DFT results

Q: What does r2SCAN+rVV10 give for rhombohedral Ba3 S6 Tl1 U1 [R-3c] (600 K)?
A: The phonon frequency below which 50% of the heat is carried for a grain size of 100 nm is 33 cm⁻¹ and the phonon frequency below which 90% of the heat is carried for a grain size of 100 nm is 160 cm⁻¹.

Task: estimate the r2SCAN result for FeAsP [Pmn2$_{1}$, no. 31] (absolute temperature 600 K).
Answer: phonon frequency below which 50% of the heat is carried for a grain size of 100 nm 156 cm⁻¹ and phonon frequency below which 90% of the heat is carried for a grain size of 100 nm 295 cm⁻¹

Task: estimate the r2SCAN result for Cu4TiS4 [I-42m] (at 300 K).
Answer: phonon frequency below which 50% of the heat is carried for a grain size of 100 nm 52 cm⁻¹ and phonon frequency below which 90% of the heat is carried for a grain size of 100 nm 80 cm⁻¹

Q: What does r2SCAN+U give for NiC2O4 [P21/c] (at 300 K)?
A: The phonon frequency below which 50% of the heat is carried for a grain size of 100 nm is 106 cm⁻¹ and the phonon frequency below which 90% of the heat is carried for a grain size of 100 nm is 225 cm⁻¹.

Q: What does r2SCAN give for Ca$_{3}$Al$_{3}$SbSi$_{2}$O$_{14}$ [P321, no. 150] (absolute temperature 300 K)?
A: The phonon frequency below which 50% of the heat is carried for a grain size of 100 nm is 124 cm⁻¹ and the phonon frequency below which 90% of the heat is carried for a grain size of 100 nm is 506 cm⁻¹.

Q: What does r2SCAN+rVV10 give for MnSnTe$_{2}$ [R-3m, no. 166] (absolute temperature 300 K)?
A: The phonon frequency below which 50% of the heat is carried for a grain size of 100 nm is 52 cm⁻¹ and the phonon frequency below which 90% of the heat is carried for a grain size of 100 nm is 99 cm⁻¹.

Task: estimate the r2SCAN result for Sr$_{6}$Cr$_{9}$O$_{2}$S$_{22}$ [R-3, no. 148] (absolute temperature 300 K).
Answer: phonon frequency below which 50% of the heat is carried for a grain size of 100 nm 41 cm⁻¹ and phonon frequency below which 90% of the heat is carried for a grain size of 100 nm 127 cm⁻¹

Q: What does r2SCAN+rVV10 give for MgCdTe2 [Pmn21] (at 300 K)?
A: The phonon frequency below which 50% of the heat is carried for a grain size of 100 nm is 38 cm⁻¹ and the phonon frequency below which 90% of the heat is carried for a grain size of 100 nm is 80 cm⁻¹.

Q: What does r2SCAN give for Cu3TaSe3S [R3m] (at 600 K)?
A: The phonon frequency below which 50% of the heat is carried for a grain size of 100 nm is 39 cm⁻¹ and the phonon frequency below which 90% of the heat is carried for a grain size of 100 nm is 70 cm⁻¹.

Task: estimate the r2SCAN+rVV10 result for K2PtCl6-type Cs$_{2}$TcCl$_{6}$ (absolute temperature 300 K).
Answer: phonon frequency below which 50% of the heat is carried for a grain size of 100 nm 34 cm⁻¹ and phonon frequency below which 90% of the heat is carried for a grain size of 100 nm 70 cm⁻¹

Q: What does r2SCAN give for Ti$_{3}$Ni$_{4}$Bi$_{2}$Sb$_{2}$ [I-42m, no. 121] (absolute temperature 600 K)?
A: The phonon frequency below which 50% of the heat is carried for a grain size of 100 nm is 56 cm⁻¹ and the phonon frequency below which 90% of the heat is carried for a grain size of 100 nm is 133 cm⁻¹.

Task: estimate the r2SCAN result for RuSeS [P213] (at 600 K).
Answer: phonon frequency below which 50% of the heat is carried for a grain size of 100 nm 100 cm⁻¹ and phonon frequency below which 90% of the heat is carried for a grain size of 100 nm 170 cm⁻¹

Task: estimate the r2SCAN result for EuCrO$_{4}$ [I4$_{1}$/amd, no. 141] (absolute temperature 600 K).
Answer: phonon frequency below which 50% of the heat is carried for a grain size of 100 nm 55 cm⁻¹ and phonon frequency below which 90% of the heat is carried for a grain size of 100 nm 139 cm⁻¹

Q: What does r2SCAN give for ZnGaPS [R3m] (at 600 K)?
A: The phonon frequency below which 50% of the heat is carried for a grain size of 100 nm is 75 cm⁻¹ and the phonon frequency below which 90% of the heat is carried for a grain size of 100 nm is 138 cm⁻¹.

Task: estimate the r2SCAN result for Hf$_{3}$Ni$_{3}$As$_{4}$ [I-43d, no. 220] (absolute temperature 300 K).
Answer: phonon frequency below which 50% of the heat is carried for a grain size of 100 nm 50 cm⁻¹ and phonon frequency below which 90% of the heat is carried for a grain size of 100 nm 165 cm⁻¹

Task: estimate the r2SCAN result for MgWO$_{4}$ [P2/c, no. 13] (absolute temperature 300 K).
Answer: phonon frequency below which 50% of the heat is carried for a grain size of 100 nm 81 cm⁻¹ and phonon frequency below which 90% of the heat is carried for a grain size of 100 nm 306 cm⁻¹